Computed values

1. Bi3SbSeTe5 (Cm): SevenNet-l3i5+D3(BJ) (machine-learned potential) enthalpy of formation -0.24 eV per atom
2. thallium tetrachlorozincate (P2<sub>1</sub>): PET-OMAD-S (machine-learned potential) enthalpy of formation -1.08 eV per atom